Computed values

Task: estimate the r2SCAN+rVV10 result for the reaction Si-H* + WF6 → Si-WF5* + HF (ligand exchange on a hydrogen-ended surface) on H-terminated 4H-SiC(0001) with one H per surface Si (in-plane supercell area of 0.98 nm²) (remark: on the hexagonally stacked one of this polytype's two terraces).
Answer: saddle-point distance R(H···F) of the bond formed in the reaction 1.01 angstrom, saddle-point distance R(W···Si) of the bond formed in the reaction 3.35 angstrom, TS bond length of the scissile Si-H bond 2.22 angstrom and TS bond length of the scissile W-F bond 2.18 angstrom